Calculated properties

[PET-OMat-S (machine-learned potential)] MgZrRuIn (P4mm), (110) surface, 6.9 Å film: surface energy γ = 1.3 J/m^2
[DFT-PBE] In(10-11) (R-3m, no. 166), slab thickness = 14.4 Å (remark: doubtful): DOS near EF (about ±0.2 eV) = 0.568 states/eV per atom
[DFT-PBE] InAlGa₂O₆ (R3, no. 146): effective mass of electrons = 0.24 m_0
[DFT-PBEsol] BaPtSi(001) (P2₁3, no. 198), slab thickness = 9.9 Å: DOS near EF (about ±0.2 eV) = 0.535 states/eV per atom
[optB86b-vdW] HfTiGe2Si2 (C2), (100) surface, 8.8 Å film (remark: doubtful: it includes the strain energy of another functional's geometry): surface energy γ = 1.7 J/m^2
[DFT-PBE] permingeatite (Cu₃SbSe₄), Si-on-Sb substitution (SiSb), 1 of 4 replaced: cell length a = 5.669 Å, c = 11.32 Å, ⟨d⟩ from the doped site to its 4 NNs = 2.361 Å, volume change per atom = -2.528 %
[HSEsol] Na2HCl, (11-20) film, about 7 Å thick ({110} on the underlying cubic axes), with I for the outermost Cl: electron affinity χ = 1.8 eV
[DFT (LDA)] Ga₅P₄As (Cm, no. 8): cell length a = 6.660 Å, unit-cell parameter b = 3.845 Å, c = 15.86 Å
[PET-OMat-S (machine-learned potential)] MoSiC2 (R3m), (11-20) surface, 9.3 Å film: surface energy γ = 1.8 J/m^2
[DFT-PBEsol] CdGeP₂ chalcopyrite(110), slab thickness = 6.1 Å: surface energy γ = 0.7 J/m^2
[DFT-PBEsol] InAl₅As₆ (P-3m1, no. 164), Ge-on-As substitution (GeAs) (site 2 of 3), 1 of 18 replaced: DOS near EF (about ±0.4 eV) = 0.328 states/eV per atom
[DFT (LDA)] HfWN (P31m, no. 157), C-on-N substitution (CN) (site 1 of 2), doped with 16.7% carbon: DOS near EF (about ±0.4 eV) = 0.304 states/eV per atom
[DFT-r2SCAN] simple cubic Se (Pm-3m): bulk modulus B = 78 GPa [experimental value: Se (phase not stated): bulk modulus 9.1 GPa (298 K, isothermal)]
[PET-OMAD-S (machine-learned potential)] GeSi3 (R-3): V/N = 18 Å³/atom
[PBE+D2] Ge3Si3N8 (P-6), O substituting for N (next to 3 Si), 1 in 16 (remark: doubtful: it includes the strain energy of another functional's geometry): ΔE_sub = 0.6 eV
[r2SCAN+D3(BJ)] In₅P₃Sb₂(100) (Imm2, no. 44), slab thickness = 4.3 Å: valence band maximum below the vacuum level = 5.4 eV
[DFT-PBE] Mg2ZnO3 (C2/c), In substituting for Zn, 1 in 6: cell length a = 5.320 Å, unit-cell parameter b = 9.161 Å, c = 5.314 Å, ⟨d⟩ from the doped site to its 6 NNs = 2.231 Å, volume change per atom = 3.621 %
[PET-OMat-S+D3(BJ) (machine-learned potential)] Mo2Se3Te (Pmm2), neutral Te vacancy, 24-atom cell, from the pure elements: formation energy = 2.8 eV
[DFT-PBEsol] Hf₄CN₃ (R-3m, no. 166), neutral Hf vacancy (VHf) (next to 3 C and 3 N), relative to the pure elements, supercell of 32 atoms: formation energy = 5.3 eV
[DFT-PBEsol] Al₅GaN₄AsP (P3, no. 143): hole effective mass (harmonic mean over directions) = 0.531 m_0, Voigt–Reuss–Hill shear modulus = 70.90 GPa, Hill Young's modulus EH = 180.7 GPa, largest normal-mode wavenumber at the simulation cell's Brillouin-zone center = 721.3 cm^-1, mixing energy relative to Al₅GaN₄As₂ and Al₅GaN₄P₂ in the P31m structure = -0.420 meV/atom, Hill-averaged Poisson ratio = 0.274
[RPBE] SnSiO₄(100) (Pmn2₁, no. 31), slab thickness = 9.0 Å: valence band maximum below the vacuum level = 6.0 eV
[DFT-r2SCAN] 3R-MoTe₂ (R3m, no. 160), neutral Mo vacancy (VMo), 36-atom simulation cell, Mo-rich chemical potentials (remark: doubtful: it includes the strain energy of another functional's geometry): formation energy = 3.7 eV
[PBE+D3] CdInAlO₄(11-20) (R3m, no. 160), slab thickness = 5.0 Å: valence band maximum below the vacuum level = 5.5 eV
[DFT-PBEsol] GeBiSbTe₄, nanosheet (remark: doubtful): valence band maximum below the vacuum level = 5.2 eV
[r2SCAN+D3(BJ)] Bi₂Sb₂SeTe₅ (Cm, no. 8): cell length a = 7.436 Å, unit-cell parameter b = 4.293 Å, c = 20.64 Å
[DFT-PBE] CdAl₂O₄ (I4₁/amd, no. 141), Cu-on-Cd substitution (CuCd), 1 of 4 replaced: ΔE_sub = 1.4 eV
[DFT-PBE] TiPt₂NiSi₄ (Pm, no. 6), Al-on-Si substitution (AlSi) (site 3 of 4), doped with 6.25% aluminum: DOS near EF (about ±0.4 eV) = 0.511 states/eV per atom
[PET-OMAD-S (machine-learned potential)] YScInN₃ (Imm2, no. 44): Voigt–Reuss–Hill shear modulus = 99.44 GPa, Hill Young's modulus EH = 249.8 GPa, Hill-averaged Poisson ratio = 0.256, longitudinal wave speed cL in a polycrystal = 6.915 km/s, vt (polycrystal) = 3.961 km/s, Debye temperature from elastic constants = 561.6 K
[PBE+D3(BJ)] SnHgSe₂ (Cm, no. 8), nanosheet, 4-layer: electron affinity χ = 4.9 eV
[DFT-PBE] Al, (111) film, about 12 Å thick, with Cu for the outermost Al (remark: doubtful: the k-mesh, or the interpolation on it, may be too coarse): DOS near EF (about ±0.2 eV) = 0.309 states/eV per atom
[HSE06@PBE] Ga₅As₄Sb (Cm, no. 8): theoretical widest DOS gap near the Fermi level EF = 1.005 eV, theoretical E_gap (HOMO-LUMO) = 1.005 eV
[DFT (LDA)] Sc₃In₂N₅ (R-3m, no. 166), neutral Sc vacancy (VSc) (site 2 of 2), 30-atom supercell (remark: doubtful: the moment doesn't fit the electron count, so bands are partly filled on this k-mesh): theoretical widest DOS gap near the Fermi level EF = 1.666 eV, theoretical E_gap (HOMO-LUMO) = 0.000 eV